TaC/HfO2(2.5 nm)/SiO2(0.5 nm) MOS structure whose oxygen and contact planes respectively contain 3 N and 4 Nb / VASP (PBE) / threshold voltage (Vt): 0.151 V / log₁₀ J_g: -5.18 A/cm² / effective work function (EWF): 4.36 eV
WC on 2.4 nm HfO2 and 0.7 nm SiO2, oxygen plane with 3 N / our DFT code (PBE) / threshold voltage (Vt): 0.165 V / log₁₀ J_g: -5.96 A/cm² / effective work function (EWF): 4.38 eV / work of separation: 6.41 J/m^2
TiC on 2.2 nm HfO2 and 0.4 nm SiO2, cap plane with 1 La, oxygen plane with 3 vacant, contact plane with 4 vacant, second plane with 1 N and 2 O / VASP (PBE) / threshold voltage (Vt): 0.340 V / channel charge Q_ch/q: 6.64 10¹²/cm² / effective work function (EWF): 4.53 eV
dielectric stack of 1.8 nm HfO2 over 0.5 nm SiO2 topped with HfN and containing 1 capping-plane strontium and 2 oxygen-plane nitrogen atoms / drift-diffusion with the PBEsol/HSE06 barrier / threshold voltage (Vt): 0.152 V
dielectric stack of 1.8 nm HfO2 over 0.4 nm SiO2 topped with TiN and containing 2 capping-plane aluminum and 2 oxygen-plane nitrogen atoms / our DFT code (LDA) / threshold voltage (Vt): 0.353 V / log₁₀ J_g: -2.31 A/cm² / effective work function (EWF): 4.54 eV / work of separation: 6.11 J/m^2
MoC/HfO2(1.8 nm)/SiO2(0.7 nm) MOS structure whose oxygen and contact planes respectively contain 2 N and 4 Al / VASP (PBE) / threshold voltage (Vt): 0.00894 V / channel charge Q_ch/q: 10.9 10¹²/cm² / effective work function (EWF): 4.21 eV
NbN on 2.5 nm HfO2 and 0.4 nm SiO2, cap plane with 3 Sc, oxygen plane with 3 N / VASP (PBE) / threshold voltage (Vt): 0.810 V / log₁₀ J_g: -9.73 A/cm² / channel charge Q_ch/q: 0.0141 10¹²/cm² / effective work function (EWF): 5.01 eV
SiO2(0.4 nm)/HfO2(2.15 nm)/NbC heterostructure having 1 Al and 2 Zr in its capping plane, 3 atom(s) missing from its oxygen plane, 4 missing from its contact plane and 2 N incorporated in its second plane / VASP (PBE) / threshold voltage (Vt): 0.565 V / log₁₀ J_g: -5.18 A/cm² / channel charge Q_ch/q: 2.40 10¹²/cm² / effective work function (EWF): 4.76 eV
ZrN/1.8 nm HfO2/0.7 nm SiO2 gate stack with 1 Zr in the cap plane, 3 N in the oxygen plane, 4 Sc in the contact plane and 2 C in the second plane / our DFT code (LDA) / threshold voltage (Vt): -0.235 V / effective work function (EWF): 3.97 eV / work of separation: 7.30 J/m^2